{"compound": "alpha-quartz silicon dioxide", "space_group": "P3221", "system": "C substitutional on O, charge -2, C1 symmetry, local vibrational mode: the only one, in a phonon gap", "method": "r2SCAN meta-GGA", "remark": "its lab check passed, but had no case like this", "mode frequency (harmonic) [cm^-1]": 1013}
{"compound": "monoclinic hafnium dioxide", "space_group": "P21/c", "system": "Ti substitutional on Hf adjacent to a N substitutional on O, charge +3, at a 3-fold site of O, C1 symmetry, local vibrational mode: the only one", "method": "HSE06 at r2SCAN's lattice", "remark": "its lab check passed, but had no case like this; the structure may be metastable in r2SCAN", "mode frequency (harmonic) [cm^-1]": 988}